First-principles data

formula	space group	system	method	remark	result
fluorite-type CoSi2	Fm-3m	-0.8% biaxial strain in the (001) plane	MACE-MPA-0 (machine-learned potential)	-	energy relative to the unstrained structure 0.865 meV per atom; average in-plane normal stress (+ tensile, − compressive) -1.339 GPa
Sn₄S₃SeTe₄	P3m1	+1.8% [112̄0]/[11̄00] shear strain	PBE+D3(BJ)	-	energy relative to the unstrained structure 0.395 meV per atom; tangential stress 0.267 GPa
In₇P₅As₂	R3m	-1.2% uniaxial strain parallel to [0001]	PBEsol	-	energy relative to the unstrained structure 1.212 meV per atom; uniaxial stress (tension positive) -1.216 GPa
CuS (copper(II) sulfide)	P4₂/mmc	+1.6% uniaxial strain parallel to [100]	MACE-MPA-0 (machine-learned potential)	-	energy relative to the unstrained structure 0.961 meV per atom; uniaxial stress (tension positive) 1.077 GPa
Ti₂NbVS₈	Pmmm	+3% [010]/[100] shear strain	SevenNet-0 (machine-learned potential)	-	energy relative to the unstrained structure 2.031 meV per atom; tangential stress 1.104 GPa
cubic perovskite barium titanate	-	(001) plane strained biaxially by +2%	LDA	-	energy relative to the unstrained structure 10.80 meV per atom; average in-plane normal stress (+ tensile, − compressive) 6.901 GPa
CuAlCl₄ (cuprous aluminum tetrachloride)	P2/m	-2.4% uniaxial strain parallel to [100]	HSE06	doubtful: it includes the strain energy of another functional's geometry	energy relative to the unstrained structure 5.944 meV per atom
Ni3Cu3Sn2	Pm	-1.5% biaxial strain in the (001) plane	PET-OMat-S (machine-learned potential)	-	energy relative to the unstrained structure 3.752 meV per atom; average in-plane normal stress (+ tensile, − compressive) -2.871 GPa
Ga₃AlN₄	P4̄3m	-0.5% uniaxial strain parallel to [111]	PET-OMAD-S (machine-learned potential)	-	energy relative to the unstrained structure 0.324 meV per atom; uniaxial stress (tension positive) -1.799 GPa
WTeMo2O12	I4mm	+3% biaxial strain in the (001) plane, other dimensions held	SevenNet-l3i5 (machine-learned potential)	-	energy relative to the unstrained structure 37.34 meV per atom; average in-plane normal stress (+ tensile, − compressive) 12.91 GPa
cubic strontium titanate	Pm3̄m	-1.5% uniaxial strain parallel to [111]	LDA	-	energy relative to the unstrained structure 2.589 meV per atom; uniaxial stress (tension positive) -4.565 GPa
hexagonal close-packed thallium	-	(0001) plane strained biaxially by -1%	r2SCAN	doubtful	energy relative to the unstrained structure 1.045 meV per atom